Simulation summary

Q: What does PBE0-D3(BJ)//ωB97X-D3(BJ) give for the gas-phase protolysis SiH(CH3)3 + CH3OH → SiH(CH3)2(OCH3) + CH4 (remark: the same calculation in ωB97M-V missed its lab check on activation energies)?
A: The activation enthalpy at 298 K relative to the separated reactants on the singlet surface is 165.6 kJ/mol.

Task: estimate the CCSD(T)//PBE0-D3(BJ) result for the gas-phase reaction Pt(MeCp)Me3 + H2 → PtHMe3 + MeCpH (remark: not checked against measurements; the saddle lies below the separated products; oxidative addition wasn't searched).
Answer: single-step enthalpy of the transition state relative to separated reactants at 298 K 170.9 kJ/mol

Q: What does ωB97M(2)//PBE0-D3(BJ) give for the gas-phase reaction Be(OEt)2 → BeH(OEt) + MeCHO (remark: not checked against measurements; the saddle lies below the separated products)?
A: The ΔH‡ (298 K), one step is 182.4 kJ/mol.

Task: estimate the ωB97M-V//PBE0-D3(BJ) in PySCF result for the gas-phase reaction SiH3OCH(CH2N(CH3)2)(CH3) → CH3N(CH3)CH2C(CH3)O + SiH4 (remark: this method missed its lab check on main-group barriers).
Answer: enthalpy of activation at 298 K for a single step 254.7 kJ/mol

Task: estimate the ωB97M-V//ωB97X-D3(BJ) result for the gas-phase ligand exchange MoH2Cp2 + AlH3 → MoH3Cp + AlH2Cp (remark: not checked against measurements; the saddle lies below the separated products).
Answer: Δ‡H at 298 K (triplet PES, referenced to separated reactants) 85.4 kJ/mol

Task: estimate the PBE0-D3(BJ)//ωB97X-D3(BJ) result for the gas-phase abstraction reaction of MoBr4 with CH3 to give MoBr3 and CH3Br (remark: the same calculation in ωB97M-V missed its lab check on activation energies).
Answer: ΔH‡(298 K) from separated reactants on the quartet surface 11.3 kJ/mol

Q: What does ωB97M(2)//PBE0-D3(BJ) give for the gas-phase reaction InH2(NHMe) → InH + MeNH2 (remark: not checked against measurements)?
A: The ΔH‡ (298 K), one step is 206.8 kJ/mol.

Task: estimate the PBE0-D3(BJ) result for the gas-phase reaction BH2(OEt) → BH3 + MeCHO (remark: not checked against measurements; the saddle lies below the separated products).
Answer: ΔH‡ (298 K), one step 196.4 kJ/mol and entropy of activation at 298 K and 1 bar (one step) 0 J/(mol K)

Q: What does ωB97M-V//ωB97X-D3(BJ) give for the gas-phase reaction HfCpCl3 + Si(NH2)3 → HfCpCl2 + SiCl(NH2)3 (second reactant: a molecular model of a K centre, which is a threefold Si with an unpaired electron; surface modeled: silicon nitride) (remark: not checked against measurements; another of the model's groups binds in the highest saddle, which may lie too low; a far lower saddle may exist; strong spin-orbit coupling is left out)?
A: The ΔH‡(298 K) relative to separated reactants on the doublet surface is -18.3 kJ/mol.

Task: estimate the PBE0-D3(BJ) result for the gas-phase reaction Si2Cl6 + H2O → SiCl3(OH) + SiHCl3 (remark: not checked against measurements; the barrier from the reactants' complex may be much higher).
Answer: single-step enthalpy of the transition state relative to separated reactants at 298 K 141.6 kJ/mol and ΔS^‡ of the elementary step at 298 K and 1 bar, vs. separated reactants -137 J/(mol K)

Q: What does r2SCAN-D4//ωB97X-D3(BJ) give for the gas-phase reaction Si(CH3)3(NHSi(CH3)3) + Si(OH)(OSiH3)3 → Si(OH)(CH3)3 + Si(CH3)3(NHSi(OSiH3)3) (second reactant: a molecular model of a lone silanol; surface modeled: silica) (remark: not checked against measurements)?
A: The activation enthalpy at 298 K relative to the separated reactants on the singlet surface is 90.4 kJ/mol.

Q: What does PW6B95-D3(BJ)//ωB97X-D3(BJ) give for the gas-phase reaction Si(OCH3)3(CH2CH2CH3) + Si(OH)(NH2)3 → Si(NH2)3(OSi(OCH3)2(CH2CH2CH3)) + CH3OH (second reactant: a molecular model of a silanol on nitride; surface modeled: silicon nitride) (remark: not checked against measurements)?
A: The activation enthalpy at 298 K relative to the separated reactants on the singlet surface is 70.5 kJ/mol.

Task: estimate the CCSD(T)//PBE0-D3(BJ) result for the gas-phase reaction MoCpMe(CO)3 + H2 → MoHMe(CO)3 + CpH (remark: not checked against measurements; the saddle lies below the separated products; oxidative addition wasn't searched).
Answer: single-step enthalpy of the transition state relative to separated reactants at 298 K 254.3 kJ/mol

Q: What does PBE0-D3(BJ)//ωB97X-D3(BJ) give for the gas-phase reaction Mo(MeCp)(CO)(NO) + Si(OH)(NH2)3 → MoH(OSi(NH2)3)(MeCp)(CO)(NO) (second reactant: a molecular model of a silanol on nitride; surface modeled: silicon nitride) (remark: not checked against measurements)?
A: The activation enthalpy at 298 K relative to the separated reactants on the singlet surface is -30.5 kJ/mol.

Q: What does PBE0-D3(BJ) give for the gas-phase reaction Sc(OtBu)3 + H2O → Sc(OH)(OtBu)2 + tBuOH (remark: not checked against measurements; the saddle lies below the separated products; the reactants first form a complex; the barrier from the reactants' complex may be much higher)?
A: The single-step enthalpy of the transition state relative to separated reactants at 298 K is -79.4 kJ/mol and the ΔS^‡ of the elementary step at 298 K and 1 bar, vs. separated reactants is -185 J/(mol K).

Task: estimate the ωB97M(2)//PBE0-D3(BJ) result for the gas-phase reaction BiPh3 + NH3 → BiPh2(NH2) + C6H6 (remark: not checked against measurements; the barrier from the reactants' complex may be much higher).
Answer: single-step enthalpy of the transition state relative to separated reactants at 298 K 167.5 kJ/mol

Q: What does ωB97M-V//PBE0-D3(BJ) give for the gas-phase reaction Rh(MeCp)(chd) + NH3 → Rh(NH2)(chd) + MeCpH (chd: 1,3-cyclohexadiene) (remark: not checked against measurements; the saddle lies below the separated products; the barrier from the reactants' complex may be much higher)?
A: The single-step enthalpy of the transition state relative to separated reactants at 298 K is 169.9 kJ/mol, the one-step Gibbs free energy barrier at 298 K and 1 bar relative to the separated reactants is 215 kJ/mol, the one-step Gibbs free energy barrier at 500 K and 1 bar relative to the separated reactants is 247 kJ/mol and the one-step Gibbs free energy barrier at 700 K and 1 bar relative to the separated reactants is 278 kJ/mol.

Task: estimate the ωB97M(2)//PBE0-D3(BJ) result for the gas-phase reaction Al(NMe2)3 + NH3 → Al(NH2)(NMe2)2 + HNMe2 (remark: not checked against measurements; the saddle lies below the separated products; the reactants first form a complex; the barrier from the reactants' complex may be much higher).
Answer: single-step enthalpy of the transition state relative to separated reactants at 298 K -21.5 kJ/mol

Q: What does ωB97M-V//PBE0-D3(BJ) give for the gas-phase reaction MgH2 + NH3 → MgH(NH2) + H2 (remark: not checked against measurements; the barrier from the reactants' complex may be much higher)?
A: The single-step enthalpy of the transition state relative to separated reactants at 298 K is 14.4 kJ/mol, the one-step Gibbs free energy barrier at 298 K and 1 bar relative to the separated reactants is 49 kJ/mol, the one-step Gibbs free energy barrier at 500 K and 1 bar relative to the separated reactants is 73 kJ/mol and the one-step Gibbs free energy barrier at 700 K and 1 bar relative to the separated reactants is 97 kJ/mol.

Task: estimate the r2SCAN-D4//PBE0-D3(BJ) result for the gas-phase reaction Pt(MeCp)Me3 + H2O → PtMe3(OH) + MeCpH (remark: not checked against measurements; the saddle lies below the separated products; the barrier from the reactants' complex may be much higher).
Answer: single-step enthalpy of the transition state relative to separated reactants at 298 K 63.4 kJ/mol

Task: estimate the CCSD(T)//PBE0-D3(BJ) result for the gas-phase reaction Te(NHtBu)2 → Te(NH2)(NHtBu) + Me2C=CH2 (remark: not checked against measurements).
Answer: ΔH‡ (298 K), one step 266.2 kJ/mol

Q: What does PW6B95-D3(BJ)//ωB97X-D3(BJ) give for the addition reaction CrO2Cl2 + CH3OH → CrO(CH3O)(OH)Cl2 in the gas phase (remark: not checked against measurements)?
A: The activation enthalpy at 298 K relative to the separated reactants on the singlet surface is 123.1 kJ/mol.

Q: What does ωB97M-V//ωB97X-D3(BJ) give for the gas-phase abstraction Pt(MeCp)(CH3)3 + CH3 → Pt(MeCp)(CH2)(CH3)2 + CH4 (remark: this method missed its lab check on activation energies)?
A: The ΔH‡(298 K) relative to separated reactants on the doublet surface is 44.8 kJ/mol.

Task: estimate the r2SCAN-D4//ωB97X-D3(BJ) result for the gas-phase reaction HfCpCl3 + Si(NH2)(OSiH3)3 → Hf(NHSi(OSiH3)3)Cl3 + CpH (second reactant: a molecular model of an amino group on oxide; surface modeled: silicon oxynitride) (remark: not checked against measurements; another of the model's groups binds in the highest saddle, which may lie too low).
Answer: activation enthalpy at 298 K relative to the separated reactants on the singlet surface 66.3 kJ/mol